Task: estimate the r2SCAN result for rhombohedral Ru2Os5B4 (R-3m, #166).
Answer: incompressibility 368 GPa

Q: What does r²SCAN+rVV10 give for tetragonal Na2ZnS2 (I-42d, #122)?
A: The net spin moment is 0.00 μB per atom.

Q: What does r2SCAN give for cubic AgPd3S4 (Pm-3n, #223)?
A: The maximum on-site magnetic moment is 0.04 Bohr magnetons, the volume magnetization μ_0M is 0.02 T, the absolute DOS spin polarization at E_F is 16 % and the energy advantage of parallel spin alignment over the best alternative arrangement is 1.2 meV per magnetic atom.

Q: What does r²SCAN+rVV10 give for monoclinic Ti2WO7 (P21/m, #11)?
A: The shear modulus is 64 GPa and the modulus of elasticity is 160 GPa.